Simulation summary

| Compound | Space group | Case | Functional | Remark | Substitution energy E_sub [eV] |
|---|---|---|---|---|---|
| triclinic indium gallium antimonide (InGa6Sb7) | P1 | boron-on-gallium substitution (site 1 of 3), site fraction 1/12 | DFT-PBEsol | - | 1.6 |
| cubic PdAl2 intermetallic | Fm-3m | ruthenium-on-aluminum substitution, site fraction 1/32 | r2SCAN+D3(BJ) | doubtful | 2.3 |
| cubic K3TeH | Pm-3m | bismuth-on-tellurium substitution, site fraction 1/8 | DFT (LDA) | doubtful: it includes the strain energy of another functional's geometry | 2.6 |
| tetragonal In2Al3PAs4 | I-4m2 | germanium-on-arsenic substitution (site 1 of 2), site fraction 1/12 | hybrid DFT (HSE06) | doubtful: it includes the strain energy of another functional's geometry | 1.9 |